{"compound": "AuGaHg2S4", "space_group": "I-42m", "method": "DFT-HSE06", "cell volume per atom [Å³ per atom]": 23.5}
{"compound": "Ag", "space_group": "Fm-3m", "system": "biaxially strained by +0.75% in the (110) plane", "method": "DFT-PBEsol", "room-temperature resistivity [μΩ-cm]": 1.7, "experiment": "unstrained Ag (Fm-3m): resistivity 1.59 μΩ cm (bulk)"}